Ru<sub>i</sub> in monoclinic HfO<sub>2</sub> (total magnetic moment 1 μB for q = -1 and 0 μB for q = -2) was studied in r2SCAN (remark: one charge is never the lowest (negative U); such energies were too low in their lab check), where its E<sub>abs</sub> for electron photoemission to the conduction band from q = -2 (vertical) equals 1.66 eV.